DFT results

With r2SCAN+rVV10, we obtain for TiHfN2Cl2 (P2/c) an average volume per atom of 18 Å^3/atom.